Relaxed structures from a DFT study of interstitial H near the interface of Si3N4 on Si(111)

They can include metastable forms and reference structures, such as a clean host or a free molecule. Learned potentials proposed many of the starting structures, and made any amorphous part.

A periodic cell (H51N166Si344, charge -1), relaxed in HSE06:
561
Lattice="11.5491 13.3358 0 -11.5491 13.3358 0 -0.9832 0.6514 26.3475" pbc="T T T"
Si -4.111 6.488 0.448
Si 1.607 3.391 0.472
Si -0.406 6.67 0.454
Si 1.607 16.737 0.518
Si -4.124 19.858 0.457
Si -0.412 20.039 0.457
Si 3.604 6.916 0.555
Si 3.607 20.265 0.573
Si 1.781 23.53 0.642
Si -5.86 10.206 0.709
Si 1.765 10.174 0.657
Si 11.229 13.647 0.711
Si -0.343 13.663 0.747
Si -6.266 16.941 0.689
Si 5.28 16.935 0.721
Si 5.659 10.185 0.775
Si -8.055 13.532 0.759
Si 3.476 13.521 0.776
Si -2.233 10.232 0.928
Si -2.241 23.569 0.927
Si -2.203 3.374 0.985
Si -2.212 16.745 1.01
Si -4.061 13.529 1.146
Si 1.646 5.683 1.173
Si 7.481 13.512 1.152
Si 1.637 19.035 1.191
Si -0.234 22.347 1.241
Si -0.241 8.986 1.256
Si -4.073 8.842 1.385
Si 7.473 8.848 1.417
Si -7.866 9.107 1.449
Si 3.66 9.085 1.47
Si -9.967 12.403 1.484
Si -6.079 12.406 1.54
Si 1.562 12.395 1.492
Si -6.104 19.099 1.517
Si 5.447 19.101 1.528
Si -2.217 5.652 1.587
Si 5.456 12.402 1.561
Si -8.058 15.727 1.552
Si 3.486 15.719 1.579
Si -4.286 15.82 1.611
Si 7.265 15.806 1.606
Si -2.221 19.021 1.597
Si -0.216 2.408 1.699
Si -0.231 15.762 1.73
Si -2.122 12.42 1.801
Si 9.439 12.422 1.785
Si 1.694 5.689 3.65
Si -0.214 9.005 3.715
Si 1.684 19.023 3.671
Si -0.205 22.343 3.702
Si -4.088 8.974 3.79
Si 3.643 9.042 3.824
Si 7.471 8.966 3.807
Si -7.898 9.051 3.811
Si -2.179 5.708 3.923
Si -9.897 12.393 3.854
Si -6.046 12.405 3.883
Si 1.641 12.39 3.863
Si 5.499 12.406 3.896
Si -7.972 15.722 3.898
Si -4.144 15.748 3.944
Si 3.572 15.719 3.92
Si 7.407 15.751 3.941
Si -2.175 19.045 3.934
Si -6.017 19.07 3.874
Si 5.528 19.082 3.888
Si -0.221 2.379 4.007
Si -0.23 15.716 4.035
Si -2.109 12.384 4.082
Si 9.451 12.382 4.064
Si 1.704 7.897 4.539
Si 1.711 21.236 4.535
Si -0.2 4.63 4.626
Si 3.59 4.614 4.622
Si -2.136 7.943 4.622
Si -4.11 11.24 4.601
Si 7.448 11.239 4.585
Si -7.956 11.268 4.609
Si 3.585 11.266 4.611
Si 3.586 17.951 4.635
Si -2.119 21.277 4.628
Si 5.541 7.935 4.664
Si -6.01 7.951 4.681
Si -0.201 11.201 4.686
Si -9.853 14.59 4.73
Si -6.044 14.619 4.705
Si 1.687 14.587 4.747
Si 5.506 14.621 4.713
Si 9.359 14.632 4.728
Si -4.107 17.953 4.708
Si -0.208 17.961 4.666
Si 7.437 17.958 4.709
Si -0.19 24.536 4.673
Si -2.199 14.632 4.754
Si 1.717 7.902 6.932
Si 1.722 21.228 6.932
Si -0.203 4.612 6.982
Si -6.011 7.942 7.036
Si -2.15 7.93 6.988
Si 5.543 7.918 7.005
Si -7.93 11.263 6.952
Si -4.113 11.265 6.977
Si -0.21 11.258 7.027
Si 3.614 11.264 6.952
Si 7.449 11.255 6.952
Si -7.927 17.924 7.008
Si -4.069 17.931 7.048
Si -0.216 17.926 7.034
Si 3.618 17.923 7.022
Si -2.13 21.252 6.989
Si -0.199 24.588 7.011
Si -4.079 4.608 7.051
Si -9.837 14.599 7.074
Si -6.008 14.613 7.055
Si -2.182 14.603 7.101
Si 1.703 14.596 7.09
Si 5.541 14.612 7.059
Si 9.377 14.608 7.069
Si 1.717 10.136 7.724
Si 5.53 10.147 7.743
Si -2.171 10.163 7.719
Si -2.158 23.488 7.698
Si 1.724 23.461 7.716
Si -2.128 3.503 7.798
Si 1.694 3.502 7.835
Si -4.089 6.828 7.802
Si -0.207 6.82 7.757
Si 3.629 6.793 7.796
Si -6.024 10.173 7.804
Si -11.773 13.498 7.817
Si -7.907 13.459 7.791
Si -0.232 13.498 7.849
Si 3.636 13.462 7.798
Si 7.449 13.468 7.83
Si -0.193 20.14 7.777
Si 3.631 20.128 7.813
Si -4.076 20.152 7.778
Si -4.114 13.476 7.869
Si -5.982 16.837 7.856
Si -2.151 16.817 7.871
Si 1.698 16.828 7.872
Si 5.562 16.835 7.866
Si -2.168 10.164 10.044
Si 1.724 10.171 10.049
Si -2.15 23.475 10.017
Si 1.733 23.486 10.039
Si -2.106 3.486 10.149
Si -0.199 6.812 10.105
Si 5.537 10.119 10.085
Si -7.877 13.447 10.123
Si 3.668 13.451 10.13
Si -4.089 20.123 10.122
Si -0.176 20.114 10.128
Si 1.698 3.506 10.211
Si -4.107 6.806 10.155
Si 3.654 6.762 10.166
Si -6.021 10.168 10.169
Si -11.754 13.528 10.183
Si -0.215 13.534 10.222
Si 7.459 13.451 10.209
Si -5.935 16.832 10.243
Si 3.66 20.089 10.187
Si -4.112 13.467 10.264
Si -2.152 16.786 10.25
Si 1.711 16.82 10.258
Si 5.617 16.818 10.253
Si -0.215 9.069 10.722
Si -0.203 22.378 10.713
Si -7.949 8.995 10.849
Si -4.071 9.046 10.846
Si 3.595 9.001 10.823
Si 9.43 12.333 10.839
Si -7.887 15.68 10.821
Si -4.061 22.355 10.795
Si -2.151 5.724 10.86
Si -9.809 12.371 10.859
Si -2.137 12.353 10.894
Si 1.736 12.387 10.895
Si 3.674 15.665 10.912
Si -2.147 19.044 10.875
Si 1.711 5.739 11.012
Si 5.524 12.28 10.988
Si 7.58 15.685 11.029
Si -0.219 2.424 11.08
Si -6.038 12.345 11.114
Si -0.223 15.756 11.138
Si -5.964 19.046 11.103
Si 1.737 19.049 11.063
Si 5.578 19.025 11.132
Si -4.057 15.668 11.168
Si -0.247 9.084 13.012
Si -0.215 22.362 13.001
Si 3.507 9.022 13.141
Si -7.872 15.683 13.118
Si -4.098 22.345 13.106
Si -2.161 5.796 13.182
Si -4.126 9.062 13.165
Si -2.134 12.336 13.218
Si 9.452 12.285 13.154
Si -9.823 12.43 13.193
Si 1.705 12.458 13.238
Si 3.784 15.586 13.228
Si -2.141 19.099 13.196
Si 3.518 22.348 13.165
Si 1.796 5.8 13.405
Si 5.487 12.193 13.362
Si 7.709 15.656 13.427
Si -0.203 2.557 13.513
Si 1.853 19.063 13.471
Si -6.111 12.309 13.552
Si -4.022 15.63 13.647
Si -0.207 15.882 13.58
Si 5.608 19.023 13.589
Si -5.921 19.067 13.551
Si -2.149 8.038 13.87
Si 7.523 11.168 13.922
Si -0.165 11.255 13.91
Si 5.772 14.419 13.94
Si -2.131 21.339 13.858
Si -0.129 24.546 13.863
Si -6.076 8.058 14.028
Si 5.473 8.092 14.003
Si -4.066 11.233 14.019
Si -9.801 14.687 14
Si 1.553 8.06 14.087
Si 3.419 11.103 14.142
Si 1.773 14.695 14.111
Si -7.872 17.813 14.073
Si 1.584 21.345 14.1
Si -0.232 5.027 14.213
Si -8.114 11.099 14.168
Si 9.678 14.347 14.211
Si 3.721 17.693 14.226
Si -0.209 18.345 14.239
Si -3.885 4.638 14.306
Si -1.955 14.389 14.315
Si -6.171 14.545 14.34
Si -3.883 17.981 14.336
H 7.673 10.955 15.385
H -3.891 11.044 15.491
N -1.859 8.209 15.591
N -6.127 8.683 15.645
N 5.424 8.744 15.607
N -1.842 21.549 15.576
N 0.217 24.536 15.598
N 0.164 11.223 15.65
N -9.539 14.775 15.71
N -7.988 17.213 15.675
N -0.559 5.862 15.82
N 1.049 8.429 15.804
N -8.504 10.442 15.809
N 3.017 10.451 15.786
N 9.951 13.551 15.791
N 1.908 14.792 15.839
H -4.4 15.477 15.81
H 7.709 15.695 15.793
N 3.599 17.084 15.829
N -0.531 19.208 15.836
N 1.069 21.751 15.805
N -1.682 13.576 15.881
H -2.154 22.45 15.925
N -3.502 4.803 16.012
H -2.175 9.099 15.961
N -3.448 18.147 16.03
H 4.04 13.485 16.076
N -6.724 14.578 16.062
H -5.39 8.323 16.245
H 6.206 8.46 16.191
Si 6.102 14.242 16.25
Si -0.415 7.609 16.318
Si 1.354 10.11 16.337
Si -8.166 15.579 16.296
Si -0.404 20.956 16.32
Si 1.377 23.426 16.32
H -9.971 14.112 16.354
H 1.454 14.088 16.425
N 6.965 15.689 16.487
H -0.362 3.176 16.623
Si -1.882 5.015 16.621
Si -7.211 9.568 16.64
Si 4.322 9.598 16.621
Si 3.257 15.525 16.594
Si -0.503 25.71 16.629
Si -0.575 12.384 16.695
N 4.425 14.206 16.684
H -0.296 16.55 16.716
Si -1.836 18.371 16.655
N -1.338 3.382 16.791
N -4.355 15.588 16.82
N 7.138 12.918 16.926
N -1.273 16.754 16.881
Si 8.838 13.274 17.088
Si -2.766 13.372 17.223
Si 7.004 17.264 17.236
N -4.486 13.019 17.284
Si -4.432 17.287 17.26
Si -7.507 17.735 17.264
Si -5.575 14.497 17.382
Si 3.999 17.714 17.423
H 3.254 7.643 17.498
H -3.35 7.927 17.539
N -5.905 17.955 17.494
H 3.25 20.968 17.536
H -3.363 21.305 17.512
H 2.01 5.438 17.649
H -8.003 12.433 17.571
N 5.599 18.003 17.607
N -1.81 25.211 17.619
N -6.308 10.579 17.693
N 5.215 10.603 17.671
N -1.883 11.909 17.69
N -10.851 13.068 17.702
H 1.979 18.789 17.722
N 3.672 8.527 17.773
N 0.635 13.043 17.782
N 3.671 21.857 17.8
Si 6.589 11.598 17.95
N -8.266 16.215 17.875
N 2.95 5.537 18.012
N -0.703 8.144 18.048
N 1.012 10.394 18.042
H 3.572 12.894 17.954
N -0.703 21.532 18.038
N 1.018 23.758 18.012
N -2.016 5.807 18.142
Si -4.916 11.511 18.057
N 3.164 16.285 18.099
N 2.915 18.932 18.081
Si -1.963 2.705 18.226
H -11.203 13.906 18.155
N -2.013 19.211 18.153
H 0.293 13.872 18.259
N 9.29 14.376 18.312
Si -1.916 16.073 18.306
Si -2.278 7.435 18.397
Si -2.288 20.848 18.382
N 7.816 10.445 18.501
N -8.301 12.176 18.504
N -2.148 14.392 18.46
N -3.697 10.354 18.556
N 3.198 12.197 18.595
N 8.105 16.906 18.596
Si -9.964 11.954 18.7
N -3.379 16.98 18.651
Si 1.552 11.936 18.761
H -1.544 18.778 18.94
H -1.683 5.311 18.96
Si 0.091 9.329 19.046
N -6.396 14.787 19.011
Si 0.08 22.723 19.034
H 0.093 3.501 19.078
Si -2.311 24.588 19.106
Si -7.078 11.176 19.187
Si -2.307 11.209 19.161
Si 4.466 11.224 19.177
H 0.065 16.989 19.165
Si -7.129 8.408 19.322
Si 4.432 8.429 19.293
N 5.837 12.263 19.329
N -0.647 2.874 19.363
N -5.441 8.094 19.392
Si -7.762 15.915 19.441
N -0.615 16.296 19.45
N -5.424 21.516 19.369
N -5.643 12.083 19.495
H -4.209 14.415 19.548
H 7.227 14.486 19.506
Si 3.09 5.596 19.721
Si -4.212 9.225 19.687
Si 3.563 15.975 19.727
Si -4.242 22.699 19.676
Si 8.596 14.032 19.839
N 4.876 15.043 19.844
Si 3.025 18.987 19.804
H -9.873 15.062 19.913
N -3.092 7.745 19.995
N -1.212 10.137 20.014
Si -2.852 14.013 19.968
N -3.084 21.205 19.979
N -1.217 23.537 19.986
N 3.707 7.15 20.119
H 1.261 15.568 20.089
Si -3.821 4.096 20.167
N 8.609 12.376 20.243
Si -5.949 13.606 20.17
Si -3.768 17.56 20.177
N 3.65 20.535 20.186
N -7.422 9.849 20.275
N 4.123 9.856 20.261
N -2.95 12.332 20.336
Si 5.471 13.63 20.279
N -7.47 17.524 20.254
N 6.575 18.696 20.335
N -4.939 18.808 20.291
N 1.168 8.979 20.37
N -10.029 12.009 20.43
N 3.927 17.619 20.415
N 1.161 22.404 20.361
N 1.541 6.099 20.518
Si -4.749 6.968 20.477
N 1.478 11.932 20.497
N -9.083 15.344 20.484
Si -4.709 20.417 20.456
N 2.13 15.438 20.594
N 1.458 19.519 20.565
Si 2.208 7.68 20.827
H -2.491 7.842 20.819
H -2.471 21.303 20.793
Si -1.209 3.14 20.943
N -2.304 4.501 20.888
Si 2.15 21.086 20.856
Si -1.199 16.545 21.023
N -2.287 17.901 20.952
N 9.144 15.139 21.087
N -4.356 9.916 21.219
N 7.148 10.078 21.201
N -2.385 15.187 21.165
N -4.784 16.618 21.23
Si -6.041 17.801 21.217
N -7.165 12.979 21.259
N 6.755 16.518 21.29
Si 5.453 17.697 21.256
Si 1.329 10.456 21.4
N 4.428 12.698 21.387
Si 1.343 23.878 21.373
Si -8.769 12.543 21.606
N 6.723 13.73 21.62
N -4.978 14.027 21.573
N 0.296 3.9 21.736
Si -3.815 11.528 21.714
Si 7.69 11.755 21.723
Si 2.765 12.455 21.672
Si -1.362 10.068 21.788
N 0.265 17.313 21.837
Si -1.369 23.529 21.764
Si 0.647 5.557 21.863
Si 0.615 18.967 21.934
Si -7.805 9.677 22.037
Si 3.759 9.655 22.04
Si 7.615 15.218 21.969
Si -3.947 15.34 21.973
N -5.044 7.335 22.15
N -5.002 20.757 22.127
Si -9.457 15.323 22.195
N -8.818 10.976 22.335
Si 1.993 15.285 22.272
N 2.737 8.231 22.374
N 2.679 10.883 22.4
N 2.674 21.654 22.402
Si -2.142 5.012 22.482
N -0.859 6.185 22.489
Si -4.972 8.959 22.544
N 0.109 10.398 22.535
Si -2.134 18.418 22.542
N -0.888 19.614 22.53
Si -4.944 22.392 22.516
N 0.12 23.857 22.508
N -2.445 11.138 22.61
Si -6.052 13.16 22.568
N -2.466 24.595 22.571
Si 5.505 13.032 22.665
N -1.956 22.124 22.744
N -1.967 8.665 22.757
N -9.105 13.71 22.757
N 2.443 13.686 22.767
N 5.192 18.293 22.912
N -6.364 18.373 22.864
N -5.024 11.896 22.992
H 2.576 5.454 23.08
N -6.489 9.559 23.059
N 5.069 9.564 23.075
N 6.564 11.867 23.197
N -10.929 15.277 23.174
N 0.541 15.267 23.236
N -8.202 16.059 23.24
H 2.54 18.844 23.164
N -3.489 5.505 23.311
N 1.659 5.859 23.257
N 3.285 16.039 23.306
N -3.514 18.882 23.329
N 1.629 19.269 23.32
N -1.614 3.598 23.377
Si -5.096 6.085 23.391
N -1.63 16.997 23.442
Si -5.097 19.515 23.377
Si 0.083 3.533 23.455
Si 0.063 16.884 23.521
Si -1.081 7.443 23.634
Si -1.112 20.887 23.648
N 7.816 15.213 23.672
N -3.747 15.273 23.672
Si 1.959 7.518 23.756
Si -2.665 9.889 23.791
Si 1.926 20.927 23.794
Si -2.677 23.348 23.768
N -6.579 13.927 24.012
N 4.961 13.927 24.022
Si -8.24 14.444 24.019
Si 3.3 14.427 24.039
Si -7.145 17.225 23.992
Si 4.38 17.179 24.033
N 0.409 8.173 24.124
N -4.287 9.524 24.077
Si 5.933 10.608 24.147
Si -5.613 10.659 24.057
N 0.381 21.61 24.138
N -4.26 22.848 24.088
Si 0.164 9.906 24.184
Si 0.153 23.347 24.16
Si -2.423 2.658 24.571
Si -5.194 14.89 24.562
Si 6.359 14.862 24.572
Si -2.449 16.04 24.609
H 3.873 7.979 24.946
N -1.404 10.12 24.92
Si -10.95 15.07 24.882
Si 0.567 15.072 24.936
N -5.948 16.349 24.876
N 5.599 16.314 24.908
N -1.41 23.592 24.893
Si -3.188 5.683 24.989
H 2.003 11.142 24.96
H -9.54 11.23 24.951
Si -3.217 19.075 25.007
H 3.856 21.374 24.964
N 0.619 3.507 25.139
N -1.861 6.849 25.125
N -1.892 20.252 25.131
N -4.804 6.434 25.156
N 2.944 7.633 25.16
H -6.599 12.259 25.217
N 0.617 16.846 25.191
H -5.258 17.02 25.211
H 6.28 16.998 25.228
N -4.833 19.826 25.155
N 2.935 21.009 25.181
N -1.18 1.47 25.337
N 1.107 10.793 25.274
H -1.441 11.051 25.316
H 4.916 12.193 25.269
H -8.161 18.934 25.318
H 3.393 18.921 25.341
N 1.119 24.201 25.259
H -1.437 24.522 25.291
N 5.013 11.193 25.44
N -6.481 11.258 25.376
N 2.142 14.329 25.393
N -9.377 14.354 25.372
N -1.223 14.837 25.38
N -7.672 18.05 25.386
N 3.878 18.035 25.42
N -3.001 4.022 25.587
H 7.622 13.289 25.603
H -3.876 13.356 25.598
N -3.036 17.409 25.613
H -3.406 11.272 25.839
H 8.098 11.263 25.843
N -4.473 14.128 25.864
N 7.069 14.091 25.874
